Simulation summary

We ran r2SCAN on tetragonal Eu$_{2}$Sc$_{2}$Ge$_{2}$O (I4/mmm) and found that its mean Eu Bader volume is 22.1 Å^3, its mean Sc Bader volume is 11.1 Å^3, its mean Ge Bader volume is 35.6 Å^3 and its mean O Bader volume is 12.7 Å^3.
We ran r2SCAN+rVV10 on SnCuBi2Se5 (Cmc21) and found that its bulk modulus B is 37 GPa.
We ran r2SCAN on V$_2$YK$_2$RbO$_8$ (P$\bar{3}$m1, no. 164) and found that its effective hole mass parallel to the ab plane is 3.5 m_0 and its effective mass of holes in the c direction is 3.6 m_0.
We ran r2SCAN+rVV10 on orthorhombic K$_{2}$LiTlSb$_{2}$ (Ibam) and found that its plasma frequency is 0.47 eV, its rms electron group velocity at E$_{F}$ is 1.91 ×10⁵ m/s, its bulk resistivity × electron mean free path is 466 ×10⁻¹⁶ Ω m², its minimum plasma energy ħω_p is 0.21 eV, its highest plasma frequency ω$_{p}$ in any direction is 0.60 eV and its ρλ along the most favorable axis is 309 ×10⁻¹⁶ Ω m².